First-principles data

| crystal | symmetry | functional | net magnetic moment μ [μB per atom] |
|---|---|---|---|
| Li4In3I13 | P-43m | PBE | 0.0 |
| NbRbBr$_{3}$ | P6$_{3}$/mmc | r2SCAN+rVV10 | 0.0 |
| CdNa$_{2}$GeS$_{4}$ | I-4 | HSEsol | 0.0 |
| OsVSb | F-43m | r2SCAN+rVV10 | 0.0 |
| IrAlCaO$_{5}$ | C2/c | r2SCAN | 0.0 |
| AgGa2S3I | Cm | r2SCAN+rVV10 | 0.0 |
| MnCu$_{3}$O$_{5}$ | C2/m | r2SCAN | 0.4 |
| Zr$_{3}$Mg$_{7}$As$_{4}$Se$_{6}$ | R3m | r2SCAN+rVV10 | 0.0 |